When Sc2MoGa5 [I4mm] is calculated with DFT (r2SCAN), the absolute value of eQV_zz/h at the molybdenum nucleus is 2.72 MHz and the highest nuclear quadrupole resonance frequency of molybdenum is 0.815 MHz.

We ran r2SCAN+rVV10 on CsCaBiO₃ [P2₁/m] and found that its absolute value of eQV_zz/h at the calcium nucleus is 2.99 MHz, its highest nuclear quadrupole resonance frequency of calcium is 0.607 MHz, its V_zz(Bi) is -60.5 ×10²¹ V/m², its asymmetry parameter of the electric field gradient at Bi is 0.41, its absolute value of eQV_zz/h at the bismuth nucleus is 617 MHz and its highest nuclear quadrupole resonance frequency of bismuth is 101 MHz.